At the DFT (PBEsol) level, D022 NbPd3 shows a formation energy of -0.5 eV/atom.